Simulation summary

Sc2Hg2O (Fd-3m)
functional: GGA-PBEsol
shear modulus: 30 GPa
Young's modulus: 81 GPa

Li1 Mg1 N4 W1 Y1 (I-4, tetragonal)
functional: r²SCAN
shear modulus: 35 GPa
Young's modulus: 92 GPa